{"formula": "Ta2AlC MAX phase", "sg": "P63/mmc", "case": "Sb substituting for Ta, 1 in 16", "xc": "r2SCAN meta-GGA", "density of states within about 0.4 eV of the Fermi level [states/eV per atom]": 0.338}
{"formula": "rhombohedral Mo1 Pd3 Se8", "sg": "R-3", "xc": "r2SCAN meta-GGA", "remark": "doubtful: a missing or small moment may come from starting with too little spin, or none", "density of states within about 0.4 eV of the Fermi level [states/eV per atom]": 0.583, "energy of mixing from PdSe2 and MoSe2 in the Pa-3 structure [meV/atom]": -11.36}
{"formula": "Cr2GaC MAX phase", "sg": "P63/mmc", "case": "Li substituting for Ga, 1 in 8", "xc": "DFT (PBEsol)", "density of states within about 0.4 eV of the Fermi level [states/eV per atom]": 0.825}
{"formula": "monoclinic Sn2 Sr3 Zn2", "sg": "C2/m", "case": "Ca on the Sr site (12-fold site), 1 in every 15 substituted", "xc": "r2SCAN+rVV10", "density of states within about 0.4 eV of the Fermi level [states/eV per atom]": 0.420}
{"formula": "monoclinic La2 O6 Pd1 Sc1", "sg": "C2/m", "xc": "r2SCAN meta-GGA", "density of states within about 0.4 eV of the Fermi level [states/eV per atom]": 0.249}
{"formula": "1T-TaS2", "case": "Ni on the Ta site, 1 in every 9 substituted", "xc": "DFT (PBEsol)", "density of states within about 0.4 eV of the Fermi level [states/eV per atom]": 0.533, "net spin moment of the cell [μB]": 0.000, "largest spin moment on one atom [μB]": 0.000}
{"formula": "cubic Ga12 Lu4 Ni1", "sg": "Im-3m", "xc": "BLYP", "remark": "doubtful", "density of states within about 0.4 eV of the Fermi level [states/eV per atom]": 0.235}
{"formula": "rhombohedral Sb3 Se4", "sg": "R-3m", "case": "Br on the Se site (3-fold site), 1 in every 16 substituted", "xc": "HSE06+D3(BJ)", "density of states within about 0.4 eV of the Fermi level [states/eV per atom]": 0.343}
{"formula": "Nb4VSi3", "sg": "C2/c", "case": "neutral Si vacancy (next to 8 Nb and 2 V), 32-atom cell", "xc": "r2SCAN meta-GGA", "density of states within about 0.4 eV of the Fermi level [states/eV per atom]": 0.615}
{"formula": "tetragonal Al3 C4 Y5", "sg": "P4/mbm", "case": "B on the C site (next to 2 Al), dopant: B, 6.25%", "xc": "r2SCAN meta-GGA", "density of states within about 0.4 eV of the Fermi level [states/eV per atom]": 0.268}
{"formula": "monoclinic Co3 In1 O8 Tl1", "sg": "Cm", "xc": "r2SCAN meta-GGA", "density of states within about 0.4 eV of the Fermi level [states/eV per atom]": 0.507, "spin polarisation near the Fermi level [%]": -44.53, "shear modulus (Hill average) [GPa]": 54.99, "Young's modulus (Hill average) [GPa]": 149.7, "largest spin moment on one atom [μB]": 0.326, "energy of mixing from Co3In2O8 and Co3Tl2O8 in the C2/m structure [meV/atom]": 4.758}
{"formula": "tetragonal O6 Ru1 Sr2 Zn1", "sg": "I4/m", "xc": "GAM", "density of states within about 0.4 eV of the Fermi level [states/eV per atom]": 0.342, "spin polarisation near the Fermi level [%]": 88.04, "largest spin moment on one atom [μB]": 1.381}
{"formula": "hexagonal close-packed Ni", "case": "Ir at a substitutional site, dopant: Ir, 6.25%", "xc": "WC", "density of states within about 0.4 eV of the Fermi level [states/eV per atom]": 1.651, "spin polarisation near the Fermi level [%]": -55.02, "net spin moment of the cell [μB]": 9.677, "largest spin moment on one atom [μB]": 0.707}
{"formula": "rhombohedral P1 Sb3 Te4 Y8", "sg": "R-3m", "case": "neutral Y vacancy (next to 3 Sb and 3 Te), 32-atom supercell", "xc": "r2SCAN meta-GGA", "density of states within about 0.4 eV of the Fermi level [states/eV per atom]": 0.332}
{"formula": "orthorhombic Ir1 Rh2 W1", "sg": "Amm2", "case": "neutral Ir-on-W antisite (site 2 of 2), 32-atom supercell", "xc": "r2SCAN+SOC", "density of states within about 0.4 eV of the Fermi level [states/eV per atom]": 0.778}
{"formula": "trigonal Mo3 N6 Ti1 Zr2", "sg": "P312", "xc": "OFR2", "density of states within about 0.4 eV of the Fermi level [states/eV per atom]": 0.351}